First-principles data

crystal	system	method	remark	result
S-substituted C54-TiSi$_2$(111) (Si-terminated, one Si → S, site depth 3.1 Å)	indexed with a < b < c	rev-vdW-DF2	this method missed its lab check on pure metals; the clean surface is partly reconstructed	substitution energy (S taken from gaseous H2S minus H2, Si returned to solid Si) -0.14 eV; segregation energy (from the like site 4.4 Å deep, negative if this site is favored) -0.01 eV
Al/Ni-terminated NiAl(110) with one Al atom 2.1 Å below the surface replaced by Rh	-	RPBE on rescaled rev-vdW-DF2 geometries	the same calculation in rev-vdW-DF2 missed its lab check on pure metals	substitution energy (Rh taken from solid Rh, Al returned to solid Al) 1.07 eV; segregation energy (from the like site 4.2 Å deep, negative if this site is favored) 0.01 eV
Zn in place of one Ir atom 1.8 Å below the Ir(100) surface	-	r2SCAN+rVV10 on rescaled rev-vdW-DF2 geometries	the same calculation in rev-vdW-DF2 missed its lab check on pure metals; the real surface reconstructs, unlike this one	substitution energy (Zn taken from solid Zn, Ir returned to solid Ir) -0.12 eV; segregation energy (from the like site 3.8 Å deep, negative if this site is favored) -0.01 eV
B_Si defect 2.6 Å beneath the Si-terminated MnP-type RhSi(011) surface	c > a > b cell setting	RPBE on rescaled rev-vdW-DF2 geometries	the same calculation in rev-vdW-DF2 missed its lab check on pure metals	substitution energy (B taken from gaseous BH3 minus 3/2 H2, Si returned to solid Si) 0.99 eV; segregation energy (from the like site 4.2 Å deep, negative if this site is favored) -0.07 eV
Si-terminated CoSi$_2$(111) with one Co atom 3.8 Å below the surface replaced by Ga	-	rev-vdW-DF2	this method missed its lab check on pure metals; the thin clean slab is slightly more stable with its upper planes slid	substitution energy (Ga taken from gaseous GaH3 minus 3/2 H2, Co returned to ferromagnetic solid Co) 0.81 eV
single N_Si defect in the first atomic layer of Ni/Si-terminated NiSi(010)	b < a < c setting, N relaxes off-site	RPBE on rescaled rev-vdW-DF2 geometries	the same calculation in rev-vdW-DF2 missed its lab check on pure metals; a host atom moved far off its site; metastable, as a structure with a displaced host atom lies lower	substitution energy (N taken from gaseous NH3 minus 3/2 H2, Si returned to solid Si) 2.18 eV; segregation energy (from the like site 5.0 Å deep, negative if this site is favored) -1.83 eV
Cl in place of one Si atom in the top plane of the Mo/Si-terminated tetragonal MoSi2(110) surface	relaxed Cl position: off-site	rev-vdW-DF2	this method missed its lab check on pure metals	substitution energy (Cl taken from gaseous HCl minus ½ H2, Si returned to solid Si) -0.30 eV; segregation energy (from the like site 4.5 Å deep, negative if this site is favored) -4.00 eV
Mo(111) slab with a single Al-for-Mo substitution at 2.5 Å depth	-	BEEF-vdW on rescaled rev-vdW-DF2 geometries	the same calculation in rev-vdW-DF2 missed its lab check on pure metals	substitution energy (Al taken from solid Al, Mo returned to solid Mo) -0.10 eV; segregation energy (from the like site 5.2 Å deep, negative if this site is favored) 0.03 eV
W(110) slab with a single Nb-for-W substitution at 2.2 Å depth	-	r2SCAN+rVV10 on rescaled rev-vdW-DF2 geometries	the same calculation in rev-vdW-DF2 missed its lab check on pure metals	substitution energy (Nb taken from solid Nb, W returned to solid W) -0.39 eV; segregation energy (from the like site 4.4 Å deep, negative if this site is favored) 0.02 eV
substitutional indium impurity on a host site 3.9 Å below the stepped (10-15) face of ruthenium	-	rev-vdW-DF2	this method missed its lab check on pure metals	substitution energy (In taken from gaseous InH3 minus 3/2 H2, Ru returned to solid Ru) -1.15 eV
tantalum substituted for one ruthenium atom 4.2 Å beneath the CsCl-type RuSi(110) surface terminated by both ruthenium and silicon	-	BEEF-vdW on rescaled rev-vdW-DF2 geometries	the same calculation in rev-vdW-DF2 missed its lab check on pure metals	substitution energy (Ta taken from solid Ta, Ru returned to solid Ru) 1.95 eV
single Ru-for-Si substitution 0.6 Å under the mixed Co–Si termination of CoSi(100)	-	r2SCAN+rVV10 on rescaled rev-vdW-DF2 geometries	the same calculation in rev-vdW-DF2 missed its lab check on pure metals; the slab may have a lower magnetic state; the clean slab may be magnetic	substitution energy (Ru taken from solid Ru, Si returned to solid Si) 2.21 eV
Rh(111) slab with a single Zr-for-Rh substitution at 2.2 Å depth	-	BEEF-vdW on rescaled rev-vdW-DF2 geometries	the same calculation in rev-vdW-DF2 missed its lab check on pure metals	substitution energy (Zr taken from solid Zr, Rh returned to solid Rh) -2.74 eV; segregation energy (from the like site 4.3 Å deep, negative if this site is favored) -0.55 eV
Ga in place of one Ir atom 0.6 Å below the Si-terminated IrSi(011) surface	axes b < a < c, Ga relaxes off the site	RPBE on rescaled rev-vdW-DF2 geometries	the same calculation in rev-vdW-DF2 missed its lab check on pure metals	substitution energy (Ga taken from gaseous GaH3 minus 3/2 H2, Ir returned to solid Ir) -0.59 eV
Al/Ir-terminated IrAl(110) with one Al atom 4.4 Å below the surface replaced by Ni	-	RPBE on rescaled rev-vdW-DF2 geometries	the same calculation in rev-vdW-DF2 missed its lab check on pure metals	substitution energy (Ni taken from ferromagnetic solid Ni, Al returned to solid Al) 2.27 eV
Cl in place of one Si atom 5.3 Å below the Si-terminated ZrSi2(021) surface	axes c < a < b	r2SCAN+rVV10 on rescaled rev-vdW-DF2 geometries	the same calculation in rev-vdW-DF2 missed its lab check on pure metals	substitution energy (Cl taken from gaseous HCl minus ½ H2, Si returned to solid Si) 1.76 eV
single W-for-Sc substitution 2.6 Å under the mixed Al–Sc termination of Al$_3$Sc(111)	-	RPBE on rescaled rev-vdW-DF2 geometries	the same calculation in rev-vdW-DF2 missed its lab check on pure metals	substitution energy (W taken from solid W, Sc returned to solid Sc) 1.51 eV; segregation energy (from the like site 4.9 Å deep, negative if this site is favored) -0.41 eV
Ge in place of one Pt atom 1.0 Å below the Si-terminated PtSi(011) surface	axes b < a < c, Ge relaxes off the site	r2SCAN+rVV10 on rescaled rev-vdW-DF2 geometries	the same calculation in rev-vdW-DF2 missed its lab check on pure metals	substitution energy (Ge taken from solid Ge, Pt returned to solid Pt) 1.94 eV; segregation energy (from the like site 4.0 Å deep, negative if this site is favored) -1.56 eV
O in place of one Si atom in the top plane of the Si-terminated NbSi2(10-12) surface	O relaxes off the site	RPBE on rescaled rev-vdW-DF2 geometries	the same calculation in rev-vdW-DF2 missed its lab check on pure metals	substitution energy (O taken from gaseous H2O minus H2, Si returned to solid Si) -0.17 eV; segregation energy (from the like site 4.1 Å deep, negative if this site is favored) -3.21 eV
substitutional Cu at a top-layer Al site of the Al-terminated RuAl(100) surface	-	BEEF-vdW on rescaled rev-vdW-DF2 geometries	the same calculation in rev-vdW-DF2 missed its lab check on pure metals	substitution energy (Cu taken from solid Cu, Al returned to solid Al) 1.25 eV; segregation energy (from the like site 5.8 Å deep, negative if this site is favored) -1.11 eV
Cu(110) slab with a single Ru-for-Cu substitution at 1.2 Å depth	-	BEEF-vdW on rescaled rev-vdW-DF2 geometries	the same calculation in rev-vdW-DF2 missed its lab check on pure metals	substitution energy (Ru taken from solid Ru, Cu returned to solid Cu) 1.03 eV; segregation energy (from the like site 3.7 Å deep, negative if this site is favored) 0.17 eV
substitutional Cl at a top-layer Si site of the Si-terminated Mo$_3$Si(110) surface	relaxed Cl position: off-site	RPBE on rescaled rev-vdW-DF2 geometries	the same calculation in rev-vdW-DF2 missed its lab check on pure metals	substitution energy (Cl taken from gaseous HCl minus ½ H2, Si returned to solid Si) 0.90 eV; segregation energy (from the like site 3.2 Å deep, negative if this site is favored) -4.85 eV
Al/Rh-terminated RhAl(110) with one Al atom 2.2 Å below the surface replaced by O	relaxed O position: off-site	r2SCAN+rVV10 on rescaled rev-vdW-DF2 geometries	the same calculation in rev-vdW-DF2 missed its lab check on pure metals; metastable, as the impurity lies over 1 eV lower away from the site	substitution energy (O taken from gaseous H2O minus H2, Al returned to solid Al) 5.84 eV; segregation energy (from the like site 4.3 Å deep, negative if this site is favored) 0.31 eV
P in place of one Al atom 4.0 Å below the Al-terminated Al3Ta(110) surface	-	r2SCAN+rVV10 on rescaled rev-vdW-DF2 geometries	the same calculation in rev-vdW-DF2 missed its lab check on pure metals	substitution energy (P taken from gaseous PH3 minus 3/2 H2, Al returned to solid Al) 0.41 eV